| formula | symmetry | system | functional | remark | result |
|---|---|---|---|---|---|
| hexagonal La2O3 | P-3m1 | Zn on La's site, charge -2, spin 1/2, about Cs symmetry, nucleus: La with 7 O at 2.38 to 2.82 Å, 3.73 Å from the atom with the most spin, mean of 3 alike | r2SCAN on HSE06 geometries | this charge is never the stable one | net spin on the atom (in its Voronoi cell) 0.036 electrons |
| W(110) (clean surface) | - | Zr atom (bonded to 3 N, H and 2 C, and to W of the surface) of intact adsorbed ZrCp(NMe2)3, coverage 0.88 per nm² | r2SCAN+rVV10 | partly dissociated, with a bond stretched by over 18% | height above the adsorbate-free surface's top heavy atom 2.6 Å |